Calculated properties

crystal, space group, system, theory, result
Na2MgSiO4, Pc, -, r²SCAN, "lattice thermal conductivity along the most conductive direction at 300 K (BTE, r2SCAN) 7.43 W/(m·K)"
Nb3MoSe8, Pm, -, optB86b-vdW, ρ_calc 6.52 g cm⁻³; signed distance to the hull of all other phases (positive above) 9 meV/atom; density of states at the Fermi level 0.75 per eV per atom
Zr4CN3, R-3m, -, r²SCAN, "r2SCAN plasma frequency 6.98 eV; r2SCAN square-wire resistivity ρ (w = 8 nm, T = 300 K) 26.2 micro-ohm cm; electrical resistivity due to phonon scattering at 77 K, calculated with Ziman's formula and the r2SCAN functional 1.47 micro-ohm cm; Drude relaxation time at 300 K (r2SCAN) 5.9 fs; phonon-limited (1/ρ)(dρ/dT) at T = 300 K from r2SCAN 0.437 % per K; ratio of the largest to the smallest principal resistivity 1.29"
MgMo2O4, Fd-3m, (111) surface, r²SCAN+U, specific surface energy 1.84 J m-2
SmCu4Ag, F-43m, -, r²SCAN, modulus of elasticity in shear 39 GPa; E 106 GPa
Li2YSi2, I4/mmm, -, r²SCAN+rVV10, cell volume per atom 17.9 A^3/atom
Ca4Nb2O9, P21/c, -, HSE, E_form -3.06 eV per atom
L11 NiCu, R-3m, -, OFR2, E_form 0.02 eV per atom
natisite-type lithium titanosilicate, -, -, r²SCAN+U, compression modulus 114 GPa
MgCd2O3, P-3m1, "temperature: 300, bands: hse06, carriers: holes, doping: 19", r²SCAN's bands fitted to HSE06's (with spin-orbit coupling), SOC-included HSE06 gap of the input bands 2.09 eV
Rb2Zn3S4, Ibam, -, r²SCAN, compression modulus 33 GPa
orthorhombic silicon diarsenide, -, -, phonons at Γ and the response to a field (r²SCAN+rVV10), DC dielectric constant specified in the AMSET settings 11.0; effective polar phonon energy 35 meV
Ba3Ge2As4, P21/c, -, r²SCAN+rVV10, cell volume per atom 30.5 A^3/atom
HfVO4, C2/m, -, r²SCAN, E_form -3.16 eV per atom
Aurivillius-phase barium bismuth tantalate (310), I4/mmm, -, r²SCAN, specific surface energy 0.98 J m-2
Li3Zn2F7, Cmc2_1, -, r²SCAN, cell volume per atom 10.1 A^3/atom